First-principles data

| compound | symmetry | system | method | remark | softest optical mode frequency at q = 0 (negative if unstable) [cm⁻¹] |
|---|---|---|---|---|---|
| ordered In0.25Ga0.75P0.25Sb0.5As0.25 | Pmm2 | - | r²SCAN | - | 56.35 |
| Ge3SiC4 | Pm | - | GFN1-xTB (tight binding) | doubtful: it relaxed to a cell whose proportions differ from the given one's by over 8% | 74.92 |
| K4SeS5 | Cm | - | GGA-PBEsol | - | 66.58 |
| Ag5Al | P4/mmm | uniaxial strain ∥ [100]: +1.5%, transverse dimensions constant | HSE06 | - | 55.35 |
| MgPd3Pt2 | P-3m1 | using the MgPd3Ag2 cell parameters | EAM (force field) | - | 61.22 |
| K2TlCl3 | Immm | +0.5% biaxial strain in the (100) plane | HSE06 | - | 41.44 |
| ScZrRuPt | F-43m | - | HSE06 | - | 107.3 |
| Ca2AsPS6 | R3 | +1% isotropic strain within the (0001) plane | HSE06+D3 | - | 35.29 |
| 1T-TaSe2 | - | - | BEEF-vdW | - | 138.8 |
| K2MgHfTe4 | I-42m | - | PET-OMAD-S (machine-learned potential) | - | 54.55 |
| InGa5Bi6 | P3m1 | using the InGa5Sb6 cell parameters | GGA-PBEsol | - | 10.32 |
| SnPb5S6 | P-31m | - | r²SCAN | - | -111.7 |